Simulation summary

CCH2CHCCCHCHC(ads) → CH2CHCCCHCHC(ads) + C(ads) on Ir(100) by harmonic transition-state theory on optB88-vdW//rev-vdW-DF2 (remark: the same calculation in rev-vdW-DF2 missed its lab check on barriers) -> log10 of the forward rate constant in s⁻¹ (200 °C) -4.3, log10 of the forward rate constant in s⁻¹ (300 °C) -1.2, log10 of the forward rate constant in s⁻¹ (400 °C) 0.9, log10 of the backward rate constant in s⁻¹ (300 °C, per site at unit coverages) -4.5
V_O defect in amorphous In-Nb oxide, In/Nb = 5/1, mean value over the sites by DD-PBE0 + transition-state theory with r2SCAN prefactors (remark: a learned potential made the glass; not checked against measurements; leaves out hops that are too fast for the theory, which lowers the mean) -> log10 of the lowest-barrier hop's rate per second (charge +2, the vacancy moves, at 100 °C) 5.0, log10 of the lowest-barrier hop's rate per second (charge +2, the vacancy moves, at 250 °C) 6.9, log10 of the lowest-barrier hop's rate per second (charge +2, the vacancy moves, at 400 °C) 8.2
amorphous GaZnO_x (Ga/Zn = 1/1), Zn atom (bonded to 4 O; 2.44 Å from the defect) at interstitial H (charge +1; as a hydroxyl; nearest metals Zn at 2.4 Å, Zn at 2.4 Å, Zn at 2.4 Å, Zn at 2.7 Å and Ga at 2.7 Å) by LAK on r2SCAN geometries (remark: such values missed their lab check; a learned potential made the glass) -> quadrupole coupling C_Q of ⁶⁷Zn 24.3 MHz
polar orthorhombic hafnium(IV) oxide in Pca21, No. 29, Y–C defect pair (Y_Hf–C_O), charge state 0, total spin 1/2, O site with CN = 4 (avg. O–Hf 2.18 Å), point group ≈ C1 by DD-PBE0 on HSE06 geometries (remark: the electron may be partly the host's own) -> net spin on all the C atoms 0.66 electrons, net spin on all the Hf atoms 0.08 electrons, net spin on all the O atoms 0.23 electrons, net spin on all the Y atoms 0.03 electrons